Simulation summary

We ran LAK ΔSCF on r2SCAN geometries on a Zr atom (bonded to 6 O at 2.02 to 2.27 Å and 1 Cl at 2.57 Å; bonded to the added Cl; 3.5 Å into the monoclinic ZrO2(010) from the electrode's outer plane) at interstitial Cl (2.3 Å into the monoclinic ZrO2(010) from the electrode's outer plane) in a stack of monoclinic ZrO2(010) between TiN(001) electrodes with 5.5 more O per nm² (remark: atoms' shifts narrowly missed their lab check; one small model of the interface; without the defect, a final state screened by an electron from the metal, up to 1 eV under the poorly screened one; a final state screened by an electron from the metal, up to 1 eV under the poorly screened one) and found that its Zr 3d binding energy shift with respect to the same atom without the defect is 0.05 eV. When a pair made of Zr substituting for Ga and Zn substituting for Ga in monoclinic gallium sesquioxide (charge 0, on the Ga site with 6 O at 1.94 to 2.07 Å, atom: Zr with 6 O at 1.97 to 2.23 Å, part of the defect) is calculated with HSE06 ΔSCF on r2SCAN geometries (remark: such values missed their lab check, which had only other elements), the ΔEB(Zr 3d) relative to Zr_Ga (q = +1) is -0.58 eV. When a pair made of a vacant O site and Y substituting for Zr in zircon-type ZrSiO4 (charge +1, atom: Zr with 7 O at 2.07 to 2.40 Å, 2.4 Å from the defect) is calculated with r2SCAN ΔSCF (remark: such values missed their lab check, which had only other elements), the ΔEB(Zr 3d) relative to the perfect crystal is 0.50 eV, the initial-state component of the zirconium 3d XPS chemical shift, referenced to the defect-free host is 0.47 eV and the screening contribution to the Zr 3d binding-energy shift with respect to the pristine crystal is 0.03 eV. When a pair made of Ga substituting for Zr and F substituting for O in monoclinic zirconium(IV) oxide (charge 0, on the O site with 3 Zr at 2.05 to 2.16 Å, atom: Zr with 6 O at 2.04 to 2.25 Å and 1 F at 2.19 Å, 2.2 Å from the defect) is calculated with HSE06 ΔSCF on r2SCAN geometries (remark: such values missed their lab check, which had only other elements), the ΔEB(Zr 3d) relative to the perfect crystal is 0.30 eV. When a Zr atom (bonded to 7 O at 2.05 to 2.49 Å; 2.3 Å from the defect's centre; 3.0 Å into the orthorhombic Hf0.5Zr0.5O2 from the electrode's outer plane that the polarization points towards) at an O vacancy (2.1 Å into the orthorhombic Hf0.5Zr0.5O2 from the electrode's outer plane that the polarization points towards) in a stack of W(001)/o-Hf0.5Zr0.5O2/W(001) heterostructure with excess O at an areal density of 6.0 nm⁻² is calculated with r2SCAN ΔSCF (remark: atoms' shifts narrowly missed their lab check; one small model of the interface; the stack has a lower, rebuilt form; without the defect, a final state screened by an electron from the metal, up to 1 eV under the poorly screened one; a final state screened by an electron from the metal, up to 1 eV under the poorly screened one), the Zr 3d binding energy shift with respect to the same atom without the defect is 0.27 eV. We ran PBEsol ΔSCF on HSE06 geometries on a Zr atom (bonded to 5 O at 1.88 to 2.31 Å; 4.2 Å from the defect's centre; 2.0 Å into the amorphous Hf0.5Zr0.5O2 from the interface) at an O vacancy (charge +2; 5.6 Å into the amorphous Hf0.5Zr0.5O2 from the interface) in a stack of a-Hf0.5Zr0.5O2/a-SiO2 stack (remark: atoms' shifts narrowly missed their lab check; one small model of the interface; includes a wider rearrangement of the stack) and found that its Zr 3d CLS vs. mean BE inside defect-free a-Hf0.5Zr0.5O2 is 0.10 eV, its Zr 3d initial-state shift with respect to the average binding energy in the interior of the amorphous Hf0.5Zr0.5O2 without the defect is -0.03 eV and its final-state contribution to the Zr 3d core-level shift relative to the mean line inside defect-free amorphous Hf0.5Zr0.5O2 is 0.13 eV. When a Zr atom (bonded to 6 O at 2.03 to 2.31 Å; 2.5 Å from the defect's centre; 4.1 Å into the amorphous ZrO2 from the interface) at an O vacancy (charge +1; spin moment 1 μB; 5.6 Å into the amorphous ZrO2 from the interface) in a stack of amorphous ZrO2 on amorphous Al2O3 is calculated with PBEsol ΔSCF on HSE06 geometries (remark: atoms' shifts narrowly missed their lab check; one small model of the interface; the mean of any spin-split line; includes a wider rearrangement of the stack), the Zr 3d CLS vs. mean BE inside defect-free a-ZrO2 is -0.57 eV. We ran r2SCAN ΔSCF on a pair made of Zr substituting for In and Zn substituting for In in bixbyite diindium trioxide (space group Ia-3) (charge 0, on the In site with 6 O at 2.18 Å and the In site with 6 O at 2.13 to 2.23 Å, atom: Zr with 6 O at 2.04 to 2.21 Å, part of the defect) (remark: such values missed their lab check, which had only other elements) and found that its ΔEB(Zr 3d) relative to Zr_In (q = +1) is -0.47 eV, its initial-state Zr 3d binding-energy shift with respect to the Zr_In defect with charge +1 is -0.46 eV and its Zr 3d XPS shift due to final-state effects (referenced to zirconium substituting for indium in the +1 charge state) is -0.01 eV. When a pair made of Zr substituting for Hf and Sn substituting for Hf in monoclinic hafnium(IV) oxide (space group P21/c) (charge 0, atom: Zr with 7 O at 2.05 to 2.27 Å, part of the defect) is calculated with PBEsol ΔSCF on r2SCAN geometries (remark: such values missed their lab check, which had only other elements), the ΔEB(Zr 3d) relative to Zr_Hf (q = 0) is 0.03 eV.